{"formula": "AgScGeS4", "sg": "I-4", "xc": "PBEsol", "Debye temperature from elastic constants [K]": 173.7}
{"formula": "Na2NiZnO4", "sg": "P2/m", "xc": "r2SCAN+rVV10", "formation energy from the elements [eV atom⁻¹]": -1.46}
{"formula": "IrF3", "sg": "R-3c", "xc": "PBEsol", "second-order elastic constant C44 [GPa]": 54.27, "VRH Poisson's ratio": 0.302, "polycrystalline longitudinal sound velocity [km s⁻¹]": 3.467, "isotropic aggregate V_S [km s⁻¹]": 1.847, "Debye temperature from elastic constants [K]": 267.5}
{"formula": "Zr6ScGa2C3", "sg": "C2/m", "xc": "r2SCAN+D3(BJ)-ATM", "V/N [Å3/atom]": 17.2}
{"formula": "LaAuSe2", "sg": "C2/m", "xc": "optB86b-vdW", "V/N [Å3/atom]": 29.2}
{"formula": "SrPt3Si2", "sg": "P6/mmm", "xc": "PBEsol", "V/N [Å3/atom]": 17.4}
{"formula": "KPbF3", "sg": "Pmmn", "xc": "r2SCAN+D3(BJ)", "remark": "doubtful: it includes the strain energy of another functional's geometry", "formation energy from the elements [eV atom⁻¹]": -2.67}
{"formula": "Sn4S7Se", "sg": "R3m", "case": "at 4.5 GPa", "xc": "sX-LDA", "calculated band gap [eV]": 1.23}